First-principles data

crystal; case; functional; result
gaseous CoCl2(OH)⁺; quartet, rearranged, cation of: dichloro(hydroxo)cobalt; ωB97X-D3(BJ); "shortest Co-Cl distance 2.054 Å; Co-O distance 1.962 Å"
gaseous CoCl2(PMe3)⁺; triplet, cation of: dichloro(trimethylphosphine)cobalt; ωB97X-D3(BJ); "shortest Co-Cl distance (center to ligand) 2.066 Å; longest Co-Cl distance (center to ligand) 2.077 Å; Co-P distance 2.248 Å; Cl-Co-Cl angle 174 degrees; smallest Cl-Co-P angle 91 degrees; largest Cl-Co-P angle 95 degrees"